r²SCAN+rVV10 run on charge-compensated Pr-doped tetragonal HfO2 (P42/nmc) with Pr on 6.25% of cation sites and vacancies on 1.56% of O sites, 0 GPa, Hf30Pr2O63 quasirandom supercell, single configuration (remark: the tetragonal cell is distorted, and is tetragonal only on average) finished: effective coordination number of Pr = 7.7, mean bond length around Pr = 2.410 Å, effective coordination number of Hf = 6.6, mean bond length around Hf = 2.132 Å, effective coordination number of O = 3.3, mean bond length around O = 2.142 Å